First-principles data

Q: What does HSE06 on r2SCAN+rVV10 geometries give for antipolar orthorhombic (Pbca) Hf0.5Zr0.5O2 doped with 6.25 cat.% Yb, charge-compensated by oxygen vacancies on 1.56% of the O sites (zero stress, one Hf15Zr15Yb2O63 special quasirandom structure (SQS)) (remark: not checked against measurements; 4f levels left out)?
A: The highest occupied state relative to that of the ferroelectric Pca2_1 phase (anion alignment) is -0.10 eV and the CBM position referenced to the CBM of the polar Pca21 phase, using anion alignment is 0.02 eV.

Task: estimate the HSE06 on r2SCAN+rVV10 geometries result for the antipolar Pbca phase of HfO2 with 6.25% of the cations replaced by Ce, layer by layer, in adjacent cation planes normal to the b axis of the ferroelectric phase (supercell of Hf30Ce2O64, σ_ij = 0 for all components) (remark: not checked against measurements).
Answer: highest occupied state relative to that of the ferroelectric Pca2_1 phase (anion alignment) -0.12 eV and CBM position referenced to the CBM of the polar Pca21 phase, using anion alignment -0.02 eV

Task: estimate the HSE06 on r2SCAN+rVV10 geometries result for t-phase Hf0.5Zr0.5O2 (space group P42/nmc) with 6.25 cation% Gd and 6.25 cation% Ta (zero stress, one Hf14Zr14Gd2Ta2O64 special quasirandom structure (SQS)) (remark: not checked against measurements; 4f levels left out).
Answer: highest occupied state relative to that of the ferroelectric Pca2_1 phase (anion alignment) -0.15 eV and CBM position referenced to the CBM of the polar Pca21 phase, using anion alignment 0.02 eV

Task: estimate the HSE06 on r2SCAN+rVV10 geometries result for antipolar orthorhombic (Pbca) HfO2 doped with 6.25 cat.% Dy, charge-compensated by oxygen vacancies on 1.56% of the O sites (zero stress, one Hf30Dy2O63 special quasirandom structure (SQS)) (remark: not checked against measurements; 4f levels left out).
Answer: highest occupied state relative to that of the ferroelectric Pca2_1 phase (anion alignment) -0.12 eV and CBM position referenced to the CBM of the polar Pca21 phase, using anion alignment 0.47 eV

Q: What does HSE06 on r2SCAN+rVV10 geometries give for t-phase (P42/nmc) ZrO2 with Y and Si dopants on 6.25% and 3.12% of the cation sites and compensating vacancies on 1.56% of the O sublattice (zero stress, one Zr29Y2SiO63 special quasirandom structure (SQS)) (remark: not checked against measurements)?
A: The highest occupied state relative to that of the ferroelectric Pca2_1 phase (anion alignment) is -0.17 eV and the CBM position referenced to the CBM of the polar Pca21 phase, using anion alignment is 0.35 eV.

Task: estimate the HSE06 on r2SCAN+rVV10 geometries result for the antipolar Pbca phase of Hf0.5Zr0.5O2 with 12.5% of the cations replaced by La, another 6.25% by Ge and 3.12% of the O atoms removed for charge compensation (zero stress, one Hf13Zr13La4Ge2O62 special quasirandom structure (SQS)) (remark: not checked against measurements).
Answer: highest occupied state relative to that of the ferroelectric Pca2_1 phase (anion alignment) -0.01 eV and CBM position referenced to the CBM of the polar Pca21 phase, using anion alignment -0.05 eV

Q: What does HSE06 on r2SCAN+rVV10 geometries give for orthorhombic antipolar ZrO2 (space group No. 61, Pbca) containing yttrium on 3.12% and niobium on 3.12% of its cation sites (zero stress, one Zr30YNbO64 special quasirandom structure (SQS)) (remark: not checked against measurements)?
A: The highest occupied state relative to that of the ferroelectric Pca2_1 phase (anion alignment) is -0.13 eV and the CBM position referenced to the CBM of the polar Pca21 phase, using anion alignment is -0.05 eV.

Q: What does HSE06 on r2SCAN+rVV10 geometries give for the antipolar Pbca phase of HfO2 with 6.25% of the cations replaced by La, another 6.25% by Gd and 3.12% of the O atoms removed for charge compensation (zero stress, one Hf28La2Gd2O62 special quasirandom structure (SQS)) (remark: not checked against measurements; 4f levels left out)?
A: The highest occupied state relative to that of the ferroelectric Pca2_1 phase (anion alignment) is -0.14 eV and the CBM position referenced to the CBM of the polar Pca21 phase, using anion alignment is 0.31 eV.

Task: estimate the HSE06 on r2SCAN+rVV10 geometries result for the antipolar Pbca phase of ZrO2 with 6.25% of the cations replaced by Y, another 6.25% by Gd and 3.12% of the O atoms removed for charge compensation (zero stress, one Zr28Y2Gd2O62 special quasirandom structure (SQS)) (remark: not checked against measurements; a more distorted form of the stress-free polar phase is lower; 4f levels left out).
Answer: highest occupied state relative to that of the ferroelectric Pca2_1 phase (anion alignment) -0.04 eV and CBM position referenced to the CBM of the polar Pca21 phase, using anion alignment 0.22 eV

Task: estimate the HSE06 on r2SCAN+rVV10 geometries result for centrosymmetric orthorhombic (Pbcn) HfO2 with Lu dopants on 12.5% and Ta dopants on 12.5% of the metal sites (zero stress, one Hf24Lu4Ta4O64 special quasirandom structure (SQS)) (remark: not checked against measurements).
Answer: highest occupied state relative to that of the ferroelectric Pca2_1 phase (anion alignment) -0.34 eV and CBM position referenced to the CBM of the polar Pca21 phase, using anion alignment 0.25 eV

Q: What does HSE06 on r2SCAN+rVV10 geometries give for tetragonal (P42/nmc) Hf0.5Zr0.5O2:Er with Er at a cation-site fraction of 12.5% and compensating V_O at an O-site fraction of 3.12% (zero stress, one Hf14Zr14Er4O62 special quasirandom structure (SQS)) (remark: not checked against measurements; 4f levels left out)?
A: The highest occupied state relative to that of the ferroelectric Pca2_1 phase (anion alignment) is -0.06 eV and the CBM position referenced to the CBM of the polar Pca21 phase, using anion alignment is 0.25 eV.

Q: What does HSE06 on r2SCAN+rVV10 geometries give for monoclinic (P21/c) HfO2 with Sm on 12.5% of the cation sites and compensating vacancies on 3.12% of the O sites (stress-free, one quasi-random Hf28Sm4O62 cell) (remark: not checked against measurements; 4f levels left out)?
A: The highest occupied state relative to that of the ferroelectric Pca2_1 phase (anion alignment) is 0.00 eV and the CBM position referenced to the CBM of the polar Pca21 phase, using anion alignment is -0.04 eV.